Simulation summary

Task: estimate the HSEsol result for the (11-20) surface of rhombohedral CaZn [R-3m] (4.3 Å film).
Answer: calculated electronic band gap 0.00 eV

Task: estimate the WC result for monoclinic Cs₂Na₂LiBr₅ [C2/m].
Answer: calculated electronic band gap 4.01 eV